| crystal | space group | case | method | remark | result |
|---|---|---|---|---|---|
| nitrogen incorporated in place of oxygen in an amorphous Ga-Zn-O network (Ga-to-Zn ratio of 1 to 1) | - | O site originally coordinated by two Ga (1.85, 1.89 Å) and one Zn (1.97 Å), Fermi level at the CBM, referenced to ½N2 and ½O2 | HISS | a learned potential made the glass; not checked against measurements, and a related check on crystals missed; one site in one model | formation energy (charge +1) 6.93 eV |
| surface reaction SiHCl3_ad → SiHCl2_ad + Cl_ad on Si-terminated NbSi2(10-12) in the presence of 5.2 coadsorbed I per nm² | - | A = 1.53 nm² | RPBE//rev-vdW-DF2 | not checked against measurements; the surface itself rearranges | reaction energy (each species adsorbed separately) -0.14 eV |
| reaction of the SiO2 model cluster Si(OSiH3)3-OSiH3 with OH⁻ and N(CH3)4⁺ in water that breaks the Si–O bond | - | 3 additional explicit water molecules, 1 M preassociated etchant, associative pathway | LC-ωPBE-D3(BJ)/SMD//B3LYP-D4 | this method missed its lab check | Gibbs energy of the reactant complex relative to the separated reactants (25 °C) 29.0 kJ/mol; Gibbs energy of the first transition state relative to the separated reactants (Si-O forms, 25 °C) 53.2 kJ/mol; Gibbs energy of the intermediate relative to the separated reactants (adduct, 25 °C) -0.2 kJ/mol; Gibbs energy of the second transition state relative to the separated reactants (Si-O breaks, 25 °C) 30.3 kJ/mol; Gibbs energy of the product complex relative to the separated reactants (25 °C) -19.4 kJ/mol |
| elementary step CCHCH2CHCCHCHC* + * → CCHCHCHCCHCHC* + H* on Pt(111) | - | - | rev-vdW-DF2 | this method missed its lab check | activation barrier from the adsorbed reactant 1.07 eV |
| amorphous Ta2O5 | - | reaction Ta-O + H2S → Ta-SH + H-O of one molecule with one Ta-O bond, at one 1.9 Å bond picked as typical, with the attacked Ta bonded to 6 O, and the leaving O to 2 Ta at an angle of 141° to the bond, in the product | r²SCAN+rVV10 | a learned potential made the glass; other bonds change too; the attacked bond doesn't fully break | distance from the attacked Ta to the leaving O 2.07 Å; distance from the attacked Ta to the molecule's S 2.46 Å; distance from the molecule's S to the transferred H 2.53 Å; distance from the leaving O to the transferred H 0.99 Å |
| amorphous mixed oxide of indium, gallium and zinc in the atomic proportions 5:1:6 | - | O atom (of a hydroxyl; neighbours In at 2.12 Å (which has 5 O), In at 2.14 Å (5 O), In at 2.63 Å (6 O); H at 0.991 Å; 0.99 Å from the defect) at interstitial H (charge +1; as a hydroxyl; nearest metals Ga at 2.6 Å, In at 2.7 Å, In at 2.8 Å, In at 2.9 Å and Zn at 3.3 Å) | LAK on r²SCAN geometries | such values missed their lab check; a learned potential made the glass; the sign means little, as η is near 1 | quadrupole coupling C_Q of ¹⁷O -5.79 MHz; field-gradient asymmetry η 0.84 |
| β-gallium oxide | C2/m | Hf(Ga)–H(i), lowest-energy structure taken separately for each charge | HSE | the pair may not be bound; not checked against measurements | change in formation energy at a hydrostatic volume change of -1.5% (charge +2, Fermi level at the valence band top) 192 meV; change in formation energy at a hydrostatic volume change of +1.5% (charge +2, Fermi level at the valence band top) -187 meV; change in formation energy at -2% biaxial strain in the (001) plane (charge +2, Fermi level at the valence band top) 348 meV; change in formation energy at +2% biaxial strain in the (001) plane (charge +2, Fermi level at the valence band top) -144 meV; change in formation energy at -1% strain under uniaxial stress along [100] (charge +2, Fermi level at the valence band top) 32 meV; change in formation energy at +1% strain under uniaxial stress along [100] (charge +2, Fermi level at the valence band top) -27 meV |
| iridium (Ir) | Fm-3m | cleavage fracture on a (111) plane decorated with Nb_Ir substitutional defects, Nb areal density 3.91 nm⁻², i.e. 1 per 4 in-plane primitive cells, uncharged cell, interlayer spacing 2.22 Å at the cut | r²SCAN+rVV10 on r²SCAN geometries | not checked against measurements | relaxed work of separation (both faces together) 6.01 J/m² |
| amorphous mixed oxide of indium, gallium and zinc in the atomic proportions 4:1:1 | - | O atom (bonded to 3 In; to 3 In and 1 Ga without the defect; 2.73 Å from the defect) at an O vacancy holding one H (charge -1; as H on metal; the missing O was bonded to 1 In and 2 Ga; nearest metals Ga at 1.6 Å, In at 1.7 Å, Ga at 2.1 Å, In at 3.5 Å and In at 3.6 Å) | r²SCAN | not checked against measurements; a learned potential made the glass; it may ionize in a larger cell; metals trap two of the electrons, and in HSE06 such forms are almost never as stable as charge +1; without the cell's charged background, about 0.2 eV higher per unit of positive charge; with the core hole its sign may differ | initial-state O 1s binding-energy shift (relative to its element's mean in the defect-free film) -0.44 eV; initial-state O 1s binding-energy shift (relative to the same atom without the defect) -0.19 eV |
| wurtzite aluminum nitride | P63mc | C(N)–S(N), charge +1, spin 1/2, about Cs symmetry, nucleus: Al with 2 N at 1.84 Å, 1 C at 1.94 Å and 1 S at 2.30 Å, 1.94 Å from the atom with the most spin | HSE | the isotropic part lacks core polarization | isotropic ²⁷Al hyperfine coupling a 38.8 MHz; axial ²⁷Al hyperfine coupling b (A∥ = a + 2b) 9.21 MHz |
| a-InGaZnO4 (6.9 OH/nm²) | - | surface O atom (bonded to In and Zn, and to B of the adsorbate; 0.5 Å below the adsorbate-free surface's top heavy atom) beside the adsorbed product of the step O-H* + O-BCl2* → (O)2BCl* + HCl (earlier: BCl3 binds at O-H and loses Cl as HCl), adsorbed at an areal density of 0.86/nm² | r²SCAN on r²SCAN+rVV10 geometries | one small patch, and a learned potential made the glass; the surface is metastable, as it has a lower form; the product may have lower forms | Bader charge of O (ground state) -1.47 e; Bader charge of O (with the core hole, counting its charge) -0.88 e |
| phosphosilicate glass with one P to eight Si (modelled as Si32P4O74) | - | reaction P-O + H2S → P-SH + H-O of one molecule with one P-O bond, at one 1.56 Å bond picked as typical, with the attacked P bonded to 4 O, and the leaving O to 1 P and 1 Si at an angle of 153° to the bond, in the product | r²SCAN+rVV10 | the glass is a bond-switching model | distance from the attacked P to the leaving O 3.12 Å; distance from the attacked P to the molecule's S 2.05 Å; distance from the molecule's S to the transferred H 4.08 Å; distance from the leaving O to the transferred H 0.99 Å |
| RuO2 | P42/mnm | S migration by the interstitial mechanism, at the highest saddle for diffusion in three dimensions, S next to 3 O, host Ru displaced off the lattice sites | r²SCAN | run without spin, though r2SCAN would give the crystal moments; rough, from a coarse k-mesh | relaxation volume 16.0 Å³ |
| the reaction Cu(P(CH3)3)(acac)* → Cu(P(CH3)3)* + acac* on Al-terminated θ-CuAl2(001) precovered with 16.4 H per nm² | - | 1.83 nm² cell, acac: acetylacetonate | r²SCAN+rVV10//rev-vdW-DF2 | the same calculation in rev-vdW-DF2 missed its lab check on clean surfaces' barriers; the surface itself rearranges; the layer rearranges into a higher form than its reference, and a lower one may exist; may include a further rebuilding of the surface; the clean surface's value is doubtful; further bonds break past the saddle | energy of the transition state less that on the clean surface, both relative to the gas 1.13 eV |
| α-cristobalite SiO2(101) with 2.4 –O–Si(CH₃)₃ and 2.4 OH per nm² | - | recoil ejection of OH from the surface, COM kick to OH along the outward normal, E_recoil = 7.402 eV, 1 O-Si bond to slab, group's O at depth 4.38 Å from topmost atom, A_cell = 1.63 nm², T = 0 K, one run | r²SCAN molecular dynamics | - | greatest force pulling the OH back 4.69 eV/Å; rise of the OH at the greatest force 0.45 Å; angle of its flight from the normal (as the OH comes clear) 30 degrees; kinetic energy of its lateral motion (as the OH comes clear) 0.14 eV; kinetic energy of its rotation and vibration (as the OH comes clear) 0.02 eV; kinetic energy of the slab (as the OH comes clear) 0.52 eV |
| SnSSe stacked AbC BaC on a HfSe2 layer, its Se side down and S side up (Se-Sn-S) | - | site order bottom to top, uppercase = anion, coherently strained layers | r²SCAN+rVV10 | not checked against measurements | energy relative to AbC AcB stacking 11.68 meV per unit cell; interlayer spacing between the facing atomic planes 3.237 Å; electrostatic potential step (vacuum above minus below) -348.8 mV; interlayer shear mode of rigid layers 11.8 cm-1; interlayer breathing mode of rigid layers 27.6 cm-1; electron transfer from the lower layer to the upper 1.59 ×10¹² cm⁻² |
| interstitial H near the interface of SiO2 on Si0.5Ge0.5(001) strained to Si | - | 0.6 Å into the amorphous SiO2 from interface 1, bonded to 2 Si at charge +1, bonded to 1 Si at charge -1 | HSE | one site in one model; shallow levels aren't counted; its rebonding leaves an atom further out short of a bond | stable charge with the Fermi level at the VBM of Si0.5Ge0.5 1 e; stable charge with the Fermi level at the CBM of Si0.5Ge0.5 -1 e |
| a bilayer of WSSe (S-W-Se from the bottom) on WSSe (Se-W-S from the bottom) sliding from AbA BcB to AbA CaC stacking | - | under a vertical pressure of 4 GPa, sites lettered from the bottom, anions in capitals | optB86b-vdW | not checked against measurements; sensitive to the choice of valence shells | energy of a shear domain wall (Frenkel-Kontorova model) 1.525 eV/nm; energy of a tensile domain wall (Frenkel-Kontorova model) 2.400 eV/nm; width of a tensile domain wall (Frenkel-Kontorova model) 4.16 nm |
| a bilayer of GaSe-type GaInS2 (S-In-Ga-S from the bottom) on SnS2 in AbC CaaC stacking | - | sites lettered from the bottom, anions in capitals, strained to a common lattice | rev-vdW-DF2 | not checked against measurements | energy relative to AbC AbbA stacking 74.69 meV per unit cell; interlayer spacing between the facing atomic planes 3.662 Å; electrostatic potential step (vacuum above minus below) 349.6 mV |
| reconstructed F-terminated a-Al2O3 surface | - | one impact of a neutral 50 eV Ar atom, 0° incidence, targeted 0.1 Å from the highest atom, which is F, passing 0.07 Å from F 1.3 Å over the top and 0.98 Å from Al level with the top, 0 K slab | r²SCAN molecular dynamics | one trajectory, not a mean; a learned potential made the glass | greatest depth of the Ar (below the host's highest atom, negative above it) 0.85 Å; closest approach of the projectile to any Al atom 2.41 Å; closest approach of the projectile to any F atom 1.30 Å; closest approach of the projectile to any O atom 2.31 Å; greatest recoil energy of any of the slab's Al atoms 5.94 eV; greatest recoil energy of any of the slab's O atoms 3.30 eV |
| GaAlSb2 | P-4m2 | Mo on Al's site, an ordered alloy | r²SCAN+rVV10 with HSE06 band edges | spin-orbit coupling matters here, and is left out; less sure for a partly filled d or f shell | transition level above valence band (+1/0) 0.67 eV; transition level below conduction band (+1/0) 0.42 eV; transition level above valence band (0/-1) 0.97 eV; transition level below conduction band (0/-1) 0.12 eV |
| gas-phase formation of MoO(NH2)2Cl2 and HCl from MoO(NH2)Cl3 and NH3 by protonolysis | - | - | collision-limit rate theory on ωB97M-V//ωB97X-D3(BJ) | this method missed its lab check on rates; no saddle was found, and the real rate may be far lower; a second search found a slower path, over a saddle | log10 of an upper bound on the rate constant in cm³ molecule⁻¹ s⁻¹ (100 °C, high-pressure limit) -12.2; log10 of an upper bound on the rate constant in cm³ molecule⁻¹ s⁻¹ (200 °C, high-pressure limit) -11.7; log10 of an upper bound on the rate constant in cm³ molecule⁻¹ s⁻¹ (300 °C, high-pressure limit) -11.4; log10 of an upper bound on the rate constant in cm³ molecule⁻¹ s⁻¹ (400 °C, high-pressure limit) -11.1 |
| hydroxylated m-HfO2(-111) surface (OH coverage: 2.3 nm⁻² terminal, 2.3 nm⁻² bridging) | - | gain peak (mostly the C-H stretch of CH2 bonded to C and Ga) in the infrared difference spectrum (after less before, reacting groups only, field normal to the surface, 20 cm-1 line width) of the step O-H* + GaEt3 → O-GaEt2* + C2H6, simulation cell of 1.3 nm² | r²SCAN+rVV10 | not checked against measurements; the product may have lower forms | infrared intensity gained (per cell, as that of one line of the same height) 13 km/mol |
| cassiterite (tin dioxide) | - | Al(Sn)–Nb(Sn), charge +1, spin 1/2, about Cs symmetry, nucleus: Sn with 6 O at 2.03 to 2.25 Å, 2.25 Å from the atom with the most spin | PBEsol on HSE06 geometries | - | net spin on the atom (in its Voronoi cell) -0.006 electrons |
| amorphous mixed oxide of indium, gallium and zinc in the atomic proportions 1:1:2 | - | Zn atom (with a share of the trapped electrons; neighbours O at 1.90, 2.02 and 2.09 Å; nearest metal Ga at 2.46 Å; 1.81 Å from the defect) at an O vacancy with one H 2.1 Å away (charge -1; as H on metal; the missing O was bonded to 1 Ga and 3 Zn; the metals nearest to the vacant site are Ga at 1.5 Å, Zn at 1.7 Å, Zn at 1.8 Å, Zn at 2.0 Å and Zn at 3.3 Å) | r²SCAN | a learned potential made the glass; it may ionize in a larger cell; metals trap two of the electrons, and in HSE06 such forms are almost never as stable as charge +1 | gain of s electrons in the atom's sphere (relative to the same atom without the defect) 0.05 |
| amorphous In-Ga oxide (In:Ga = 2:1) | - | O atom (neighbours In at 2.10 Å (which has 5 O), In at 2.11 Å (6 O), In at 2.15 Å (6 O); 3.66 Å from the defect) at interstitial H (charge -1; as H on metal; nearest metals Ga at 1.7 Å, In at 1.9 Å, In at 2.9 Å, In at 3.2 Å and Ga at 3.6 Å) | LAK on r²SCAN geometries | such values missed their lab check; a learned potential made the glass; usually not the lowest form at this charge | quadrupole coupling C_Q of ¹⁷O 4.34 MHz; field-gradient asymmetry η 0.26 |
| beta-silicon nitride | - | P(Si)–Ti(Si), charge -2, spin 1/2, about C1 symmetry, nucleus: Si with 4 N at 1.68 to 1.75 Å, 3.1 Å from the atom with the most spin, the higher in isotropic coupling's size of 2 such | DD-PBE0 on HSE06 geometries | - | net spin on the atom (in its Voronoi cell) 0.006 electrons |
| W(110), with half a layer of O in threefold hollows (2×1), after adsorbing 3.5 F per nm² | - | reaction 1/2 F2(g) → F(surface), 1.13 nm² cell | r²SCAN+rVV10 | this method missed its lab check | mean reaction energy (from zero up to this coverage) -4.08 eV |
| the reaction HfCl4(g) + 3/2 Si2H6(g) → HfSi(s) + 2 SiCl2(g) + 9/2 H2(g) | - | - | rev-vdW-DF2 | this method missed its lab check, putting depositions too far uphill | electronic reaction energy 3.17 eV; reaction free energy with each gas at 1 bar (200 °C) 0.72 eV; reaction free energy with each gas at 1 bar (300 °C) 0.27 eV; reaction free energy with each gas at 1 bar (400 °C) -0.19 eV |
| antipolar Pbca-Hf0.5Zr0.5O2 with 9.38% of the host cations replaced by aluminum and 9.38% by vanadium | - | σ = 0, single SQS configuration, Hf13Zr13Al3V3O64 | GGA-PBEsol | not checked against measurements | computed band gap (counting any defect levels) 1.84 eV |
| 4H-silicon carbide | P63mc | P(Si)–V(Si), Si(h) and Si(k) sites, total magnetization 1 μ_B (q = -2) and 0 μ_B (q = -3) | r²SCAN + one-dimensional multiphonon theory with HSE06 coupling | such values missed their lab check badly, and real capture can be far faster | direct multiphonon capture cross-section at 300 K (electron capture at charge -2) 1e-20 cm² |
| surface reaction NH3_ads → NH2_ads + H_ads on Ru(0001) with 5.9 × 10¹⁴ cm⁻² of preadsorbed C2H5 | - | A = 1.02 nm² | rev-vdW-DF2 | this method missed its lab check on clean surfaces' barriers | activation barrier from the adsorbed reactant 1.19 eV; reverse activation barrier from the separately adsorbed products 1.32 eV; energy of the transition state relative to the gas-phase reactant 0.70 eV; energy of the transition state less that on the clean surface, both relative to the gas 0.67 eV |